Q: What does DFT-PBE give for ZrGeSi(010) in Fdd2 (film 4.6 angstroms in thickness)?
A: The E_vac − E_F is 3.85 eV.

Q: What does DFT-PBE give for NbW in Cmmm?
A: The density of states within about 0.2 eV of the Fermi energy is 0.574 states/eV per atom and the Fermi velocity averaged over the Fermi surface is 7.989 10⁵ m/s.

Q: What does PW91 give for a neutral tin monovacancy (site 1 of 2) in AuSn₂ in Pbca (24 atoms per supercell)?
A: The density of states within about 0.4 eV of the Fermi energy is 0.382 states/eV per atom.

Q: What does MACE-MPA-0 (machine-learned potential) give for carbon at the nitrogen position (site 1 of 6) in In₅AlN₆ in P3m1 (1/18 substitution)?
A: The energy of substitution is 1.79 eV.

Task: estimate the DFT (LDA) result for the (11-20) surface of Ni2PAs in P-6m2 (8.7 Å film).
Answer: density of states within about 0.2 eV of the Fermi energy 0.559 states/eV per atom

Task: estimate the DFT-PBEsol result for Ti₄C₃N in R3̄m.
Answer: volume 9.7 Å^3/atom

Q: What does PBE+D3(BJ) give for a nanosheet of InGa₅Se₄S₂ in Cm (1-layer)?
A: The mean NN distance is 2.433 angstrom, the thickness t measured between outermost atomic centres is 5.079 angstrom, the cell length a is 3.764 angstrom and the cell length b is 19.53 angstrom.

Task: estimate the DFT-PBEsol result for the (001) surface of MnP-type PdSi in Pnma (12.1 Å film) (remark: doubtful: it includes the strain energy of another functional's geometry).
Answer: specific surface energy 1.82 J/m²

Q: What does DFT (LDA) give for a neutral arsenic monovacancy (site 3 of 6) in In₅AlAs₆ in P3m1 (36-atom host supercell, chemical potentials taken from the elemental phases) (remark: doubtful)?
A: The formation enthalpy is 3.42 eV.

Q: What does PET-OMat-S (machine-learned potential) give for Li₉Si₄ in P6₃/mmc?
A: The volume is 14.9 Å^3/atom.

Q: What does DFT-PBE give for silver at the palladium position in Pt₃PdSi₄ in Pm (1/4 substitution)?
A: The energy of substitution is 2.03 eV.

Q: What does DFT (LDA) give for TiTaNbC₃ in P3m1?
A: The density of states within about 0.4 eV of the Fermi energy is 0.323 states/eV per atom.

Q: What does DFT-PBE give for K₂PdBrCl₃ in Amm2 (remark: doubtful: it includes the strain energy of another functional's geometry)?
A: The excess enthalpy over a mechanical mixture of P4/mmm K₂PdCl₄ and P4/mmm K₂PdBr₄ is 0.923 meV atom⁻¹.

Task: estimate the DFT-PBEsol result for ZnO(101̄0) (film 8.4 angstroms in thickness).
Answer: mean NN distance 1.904 angstrom, z_max − z_min of the slab's atomic positions 6.580 angstrom and minimum atomic pair distance r_min 1.848 angstrom

Q: What does DFT (LDA) give for SnCuO₂ in Cm?
A: The volume is 13.7 Å^3/atom.

Task: estimate the PBE+D3(BJ) result for a nanosheet of In₄Se₃S in Cm (2 ML).
Answer: average electron effective mass 0.17 m0

Q: What does DFT-PBEsol give for Ca₂N(112̄0) in R3̄m (film 3.6 angstroms in thickness)?
A: The specific surface energy is 0.67 J/m².

Task: estimate the DFT-PBE result for the (11-20) surface of MgZnO2 in P3m1 (4.9 Å film).
Answer: specific surface energy 1.14 J/m²

Q: What does DFT-r2SCAN give for nitrogen at the oxygen position (site 2 of 4) in monoclinic AlNbO₄ (1/32 substitution) (remark: doubtful: the cell isn't fully relaxed)?
A: The net magnetic moment of the simulation cell (spin only) is 1 μ_B and the largest on-site spin moment is 0.586 μ_B.

Task: estimate the PW91 result for θ-TaN(112̄0) (film 7.3 angstroms in thickness) (remark: doubtful: it includes the strain energy of another functional's geometry).
Answer: specific surface energy 3.29 J/m²

Task: estimate the DFT-PBE result for half-Heusler TiNiSi.
Answer: n_e − n_o 0.000

Task: estimate the DFT-r2SCAN result for RuRh(112̄0) in R3̄m (film 4.0 angstroms in thickness).
Answer: E_vac − E_F 4.38 eV

Task: estimate the PET-OMat-S (machine-learned potential) result for Hf₅TiCr₂N₈ in I4/mmm.
Answer: S-wave velocity of the polycrystalline material 3.477 km s⁻¹ and θ_D^el 519.7 K

Q: What does DFT-PBEsol give for a nanosheet of InS in P6₃/mmc (1-layer)?
A: The ionization energy is 6.36 eV.